## trigonal Ga$_2$AlN$_2$P in P3m1, -1% biaxial strain in the (11-20) plane
DFT-r2SCAN results
out-of-plane strain normal to (11$\bar{2}$0): 0.634 %